DFT results

Within ωB97X-D3(BJ), the product complex of the gas-phase ligand exchange SiH(N(CH3)2)3 + Al(CH3)3 → SiH(CH3)(N(CH3)2)2 + Al(N(CH3)2)(CH3)2 (multiplicity: singlet) is found to have an Al-N bond distance (bond that forms during the reaction) of 1.83 Å and an Al–N Mayer BO (bond made in the reaction) of 0.97.